Computed values

Task: estimate the HSE06 result for the Au–Li complex (Au_Si–Li_i) in Si-I (lowest formation energy configuration for each q) (remark: the spin is unsure).
Answer: ΔE_f (q = +1, E_F = E_VBM) at a hydrostatic volume change ΔV/V_0 = -1.5% 91 meV, ΔE_f (q = +1, E_F = E_VBM) at a hydrostatic volume change ΔV/V_0 = +1.5% -89 meV, change in defect formation energy at -2% biaxial strain in the (001) plane, most favorable orientation, charge state +1, Fermi level at the VBM 231 meV, change in defect formation energy at +2% biaxial strain in the (001) plane, most favorable orientation, charge state +1, Fermi level at the VBM 3 meV, change in defect formation energy at -1% strain under uniaxial stress along [110] for charge state +1, most favorable orientation, Fermi level at the VBM 105 meV and change in defect formation energy at +1% strain under uniaxial stress along [110] for charge state +1, most favorable orientation, Fermi level at the VBM 0 meV

Q: What does HSE06 give for substitutional Co on the Hf site in tetragonal HfO4Si (#141) (lowest formation energy configuration for each q) (remark: the supercell may bias an open shell's anisotropy; not checked against measurements)?
A: The ΔE_f (q = -1, E_F = E_VBM) at a hydrostatic volume change ΔV/V_0 = -1.5% is -79 meV, the ΔE_f (q = -1, E_F = E_VBM) at a hydrostatic volume change ΔV/V_0 = +1.5% is 61 meV, the strain-induced shift in formation energy under -2% in-plane biaxial strain on (001), q = -1, E_F = E_VBM is -347 meV, the strain-induced shift in formation energy under +2% in-plane biaxial strain on (001), q = -1, E_F = E_VBM is 214 meV, the change in defect formation energy at -1% strain under uniaxial stress along [100] for charge state -1, most favorable orientation, Fermi level at the VBM is -98 meV and the change in defect formation energy at +1% strain under uniaxial stress along [100] for charge state -1, most favorable orientation, Fermi level at the VBM is 41 meV.

Q: What does HSE06 give for the Hf–O complex (Hf_La–O_i) in hexagonal La2O3 (#164) (lowest formation energy configuration for each q) (remark: the supercell may bias an open shell's anisotropy; not checked against measurements)?
A: The ΔE_f (q = +2, E_F = E_VBM) at a hydrostatic volume change ΔV/V_0 = -1.5% is 83 meV, the ΔE_f (q = +2, E_F = E_VBM) at a hydrostatic volume change ΔV/V_0 = +1.5% is -84 meV, the strain-induced shift in formation energy under -2% in-plane biaxial strain on (001), q = +2, E_F = E_VBM is 18 meV, the strain-induced shift in formation energy under +2% in-plane biaxial strain on (001), q = +2, E_F = E_VBM is 128 meV, the change in defect formation energy at -1% strain under uniaxial stress along [100] for charge state +2, most favorable orientation, Fermi level at the VBM is 12 meV and the change in defect formation energy at +1% strain under uniaxial stress along [100] for charge state +2, most favorable orientation, Fermi level at the VBM is 6 meV.

Task: estimate the HSE06 result for the Ca–Ga complex (Ca_Ga–Ga_i) in β-Ga2O3 (#12) (lowest formation energy configuration for each q) (remark: not checked against measurements).
Answer: change in defect formation energy at -1.5% volumetric strain under hydrostatic deformation, charge state 0 550 meV, change in defect formation energy at +1.5% volumetric strain under hydrostatic deformation, charge state 0 -542 meV, change in defect formation energy at -2% biaxial strain in the (001) plane for charge state 0 1045 meV, change in defect formation energy at +2% biaxial strain in the (001) plane for charge state 0 -1064 meV, formation energy change ΔE_form of the defect in charge state 0 (uniaxial stress ∥ [100], -1% strain) 159 meV and formation energy change ΔE_form of the defect in charge state 0 (uniaxial stress ∥ [100], +1% strain) -161 meV

Q: What does HSE06 give for the S–Sc complex (S_O–Sc_Hf) in m-HfO2 (lowest formation energy configuration for each q) (remark: not checked against measurements)?
A: The ΔE_f (q = -1, E_F = E_VBM) at a hydrostatic volume change ΔV/V_0 = -1.5% is 100 meV, the ΔE_f (q = -1, E_F = E_VBM) at a hydrostatic volume change ΔV/V_0 = +1.5% is -122 meV, the strain-induced shift in formation energy under -2% in-plane biaxial strain on (001), q = -1, E_F = E_VBM is 633 meV, the strain-induced shift in formation energy under +2% in-plane biaxial strain on (001), q = -1, E_F = E_VBM is -551 meV, the formation energy relative to the unstrained crystal at -1% strain under [100] uniaxial stress, charge -1, Fermi energy at the valence band edge is 51 meV and the formation energy relative to the unstrained crystal at +1% strain under [100] uniaxial stress, charge -1, Fermi energy at the valence band edge is -58 meV.

Task: estimate the HSE06 result for the P–Ti complex (P_Si–Ti_Si) in 4H-CSi (#186) (lowest formation energy configuration for each q) (remark: not checked against measurements).
Answer: ΔE_f (q = +1, E_F = E_VBM) at a hydrostatic volume change ΔV/V_0 = -1.5% 54 meV, ΔE_f (q = +1, E_F = E_VBM) at a hydrostatic volume change ΔV/V_0 = +1.5% -53 meV, strain-induced shift in formation energy under -2% in-plane biaxial strain on (001), q = +1, E_F = E_VBM 288 meV, strain-induced shift in formation energy under +2% in-plane biaxial strain on (001), q = +1, E_F = E_VBM -142 meV, change in defect formation energy at -1% strain under uniaxial stress along [100] for charge state +1, most favorable orientation, Fermi level at the VBM 95 meV and change in defect formation energy at +1% strain under uniaxial stress along [100] for charge state +1, most favorable orientation, Fermi level at the VBM -31 meV

Task: estimate the HSE06 result for substitutional Te on the As site in zincblende AlAs (lowest formation energy configuration for each q) (remark: not checked against measurements).
Answer: ΔE_f (q = +1, E_F = E_VBM) at a hydrostatic volume change ΔV/V_0 = -1.5% 81 meV, ΔE_f (q = +1, E_F = E_VBM) at a hydrostatic volume change ΔV/V_0 = +1.5% -78 meV, strain-induced shift in formation energy under -2% in-plane biaxial strain on (001), q = +1, E_F = E_VBM 185 meV, strain-induced shift in formation energy under +2% in-plane biaxial strain on (001), q = +1, E_F = E_VBM 15 meV, formation energy relative to the unstrained crystal at -1% strain under [110] uniaxial stress, charge +1, Fermi energy at the valence band edge 88 meV and formation energy relative to the unstrained crystal at +1% strain under [110] uniaxial stress, charge +1, Fermi energy at the valence band edge 4 meV

Task: estimate the HSE06 result for P on Si's site next to a vacancy of Si in ZrSiO4 (I41/amd) (in its lowest form at each charge) (remark: the supercell may bias an open shell's anisotropy; not checked against measurements).
Answer: change in defect formation energy at -1.5% volumetric strain under hydrostatic deformation, charge state 0 90 meV, change in defect formation energy at +1.5% volumetric strain under hydrostatic deformation, charge state 0 -122 meV, change in defect formation energy at -2% biaxial strain in the (001) plane for charge state 0 168 meV, change in defect formation energy at +2% biaxial strain in the (001) plane for charge state 0 -337 meV, strain-induced shift in formation energy for the lowest-energy defect orientation, uniaxial stress along [100], -1% strain, q = 0 -4 meV and strain-induced shift in formation energy for the lowest-energy defect orientation, uniaxial stress along [100], +1% strain, q = 0 -128 meV

Task: estimate the HSE06 result for the Sr–Y complex (Sr_Hf–Y_Hf) in ordered Hf0.5Zr0.5O2 (#7) (alloy with ordered site occupancies, energetically preferred defect structure taken separately for each charge) (remark: not checked against measurements).
Answer: ΔE_f (q = -1, E_F = E_VBM) at a hydrostatic volume change ΔV/V_0 = -1.5% 420 meV, ΔE_f (q = -1, E_F = E_VBM) at a hydrostatic volume change ΔV/V_0 = +1.5% -406 meV, strain-induced shift in formation energy under -2% in-plane biaxial strain on (001), q = -1, E_F = E_VBM 608 meV, strain-induced shift in formation energy under +2% in-plane biaxial strain on (001), q = -1, E_F = E_VBM -589 meV, formation energy relative to the unstrained crystal at -1% strain under [100] uniaxial stress, charge -1, Fermi energy at the valence band edge 102 meV and formation energy relative to the unstrained crystal at +1% strain under [100] uniaxial stress, charge -1, Fermi energy at the valence band edge -103 meV

Q: What does HSE06 give for the Hf–vacancy complex (Hf_Si–V_N) in β-N4Si3 (#176) (lowest formation energy configuration for each q) (remark: the supercell may bias an open shell's anisotropy; not checked against measurements)?
A: The change in defect formation energy at -1.5% volumetric strain under hydrostatic deformation, charge state 0 is 151 meV, the change in defect formation energy at +1.5% volumetric strain under hydrostatic deformation, charge state 0 is -161 meV, the change in defect formation energy at -2% biaxial strain in the (001) plane for charge state 0 is 253 meV, the change in defect formation energy at +2% biaxial strain in the (001) plane for charge state 0 is -404 meV, the strain-induced shift in formation energy for the lowest-energy defect orientation, uniaxial stress along [100], -1% strain, q = 0 is 25 meV and the strain-induced shift in formation energy for the lowest-energy defect orientation, uniaxial stress along [100], +1% strain, q = 0 is -66 meV.

Q: What does HSE06 give for Si on In's site next to a vacancy of P in zinc-blende InP (F-43m) (in its lowest form at each charge) (remark: the pair may not be bound)?
A: The ΔE_f (q = +2, E_F = E_VBM) at a hydrostatic volume change ΔV/V_0 = -1.5% is -23 meV, the ΔE_f (q = +2, E_F = E_VBM) at a hydrostatic volume change ΔV/V_0 = +1.5% is 5 meV, the change in defect formation energy at -2% biaxial strain in the (001) plane, most favorable orientation, charge state +2, Fermi level at the VBM is 82 meV, the change in defect formation energy at +2% biaxial strain in the (001) plane, most favorable orientation, charge state +2, Fermi level at the VBM is 232 meV, the change in defect formation energy at -1% strain under uniaxial stress along [110] for charge state +2, most favorable orientation, Fermi level at the VBM is 80 meV and the change in defect formation energy at +1% strain under uniaxial stress along [110] for charge state +2, most favorable orientation, Fermi level at the VBM is 48 meV.

Q: What does HSE06 give for the B–Be complex (B_Ga–Be_i) in alpha-GaN (lowest formation energy configuration for each q) (remark: not checked against measurements)?
A: The change in defect formation energy at -1.5% volumetric strain under hydrostatic deformation, charge state 0 is 59 meV, the change in defect formation energy at +1.5% volumetric strain under hydrostatic deformation, charge state 0 is -64 meV, the change in defect formation energy at -2% biaxial strain in the (001) plane for charge state 0 is 307 meV, the change in defect formation energy at +2% biaxial strain in the (001) plane for charge state 0 is -391 meV, the strain-induced shift in formation energy for the lowest-energy defect orientation, uniaxial stress along [100], -1% strain, q = 0 is -130 meV and the strain-induced shift in formation energy for the lowest-energy defect orientation, uniaxial stress along [100], +1% strain, q = 0 is -158 meV.